First-principles data

1. HfTl (Cmcm, No. 63), (011) slab: PBEsol (remark: perhaps lowered by a distortion) surface energy 0.91 J/m²
2. perovskite PrScO3: r2SCAN bulk modulus 172 GPa
3. LiCaLuMg3N4 (Pm, No. 6): r2SCAN shear modulus 94 GPa, Young's modulus 225 GPa
4. W4Ni2Rh3Ir7 (Pm), species: O2: r2SCAN energy given off on taking up O2 5.85 eV per molecule, mass that the first step takes up as O2 0.9 %
5. Sr5Bi2Te2 (R3, No. 146): HSE06 theoretical band gap 1.66 eV
6. ordered Mg0.5Zn0.5O (Pmc21, No. 26): r2SCAN density 4.28 g/cm³, energy above competing phases 51 meV/atom, cohesive energy 4.47 eV/atom
7. Sc6Ni16Ge7 (Fm-3m, No. 225): r2SCAN density 7.40 g/cm³, energy above competing phases -24 meV/atom, cohesive energy 4.94 eV/atom, states at Fermi level 0.66 per eV per atom
8. SrZrO3 (Pnma, No. 62): r2SCAN energy of formation -3.60 eV per atom [measured: formation enthalpy -422.6 kcal/mol (298 K)]
9. ScZr4N4 (I4/m): r2SCAN volume 13.4 Å³ per atom
10. Ti3VC3N (R3m, No. 160), dilute limit of Cu doping: r2SCAN heat of solution of Cu 2.71 eV, heat of solution of Cu at saturation 2.71 eV, change of volume by one atom of Cu 8.9 Å³, excess of the heat at saturation over that from the element 0.00 eV
11. Mg8Ni7ZnBi8 (F-43m): r²SCAN+rVV10 shear modulus 38 GPa, Young's modulus 98 GPa
12. AlTaO4 (C2/m), (001) surface: HSE06, as a correction to r²SCAN (remark: about 0.4 eV more on a face of like energy) electron affinity by HSE06 2.54 eV, ionisation energy by HSE06 8.29 eV
13. Y3Zr2Sn2Sb (P4/nmm): r2SCAN density 6.15 g/cm³, energy above competing phases 2 meV/atom, cohesive energy 4.98 eV/atom, states at Fermi level 0.46 per eV per atom
14. Mg3Zn12GeF32 (Cmmm, No. 65), (111) slab: r²SCAN+rVV10 surface energy 0.78 J/m²
15. TiTaAuN (P63mc), (10-10) surface: r2SCAN work function 4.08 eV
16. Li3Cu2Al5S10 (Pna21, No. 33): r2SCAN volume 19.2 Å³ per atom
17. Ag3(SO4)4 (P-1, No. 2): HSE06 theoretical band gap 1.63 eV
18. FeTi3TaO10 (Fdd2, No. 43): r²SCAN+U largest atomic moment 3.99 μB, magnetisation 0.00 T, lead of parallel spins over the best other order -1 meV per magnetic atom
19. Y3BiO6 (R-3, No. 148): DD-RSH-CAM with spin-orbit coupling theoretical band gap 5.02 eV
20. CaAl3 (P63/mmc, No. 194): r2SCAN density 2.39 g/cm³, energy above competing phases 73 meV/atom, cohesive energy 3.41 eV/atom, states at Fermi level 0.50 per eV per atom
21. MnOs2 (Cmcm), (001) surface: r2SCAN work function 4.84 eV
22. AlZr2Se2 (I4/mmm): r²SCAN+rVV10 energy of formation -0.98 eV per atom
23. TaW7C8 (P-6m2, No. 187), neutral vacant C site, at the C-rich extreme: r2SCAN defect formation energy 1.88 eV
24. Y2Se3 (Pnma, No. 62): HSE06 theoretical least direct gap 1.20 eV, theoretical band gap with spin-orbit coupling 1.06 eV
25. Ca3Ga2 (P42/mnm, No. 136): r2SCAN (remark: the magnetic order is undecided) net moment 0.13 μB per atom
26. La17ScZn17GeSi18 (Pmm2, No. 25): LDA energy of formation -0.65 eV per atom
27. CrPdP (P-62m, No. 189): PBEsol bulk modulus 162 GPa
28. Gd2Ge2O7 (P41212, No. 92), (001) slab: r2SCAN ionization potential 5.86 eV
29. BaPbZr2S6 (P21/m, No. 11): r²SCAN+rVV10 volume 24.1 Å³ per atom
30. ZnBeTe2 (I-42d, No. 122): DD-r²SCANH with spin-orbit coupling theoretical band gap 2.76 eV
31. Tl4MoO5 (I-4): r2SCAN volume 22.5 Å³ per atom
32. CsGa4O(OH)3F8 (P1, No. 1): r2SCAN volume 11.4 Å³ per atom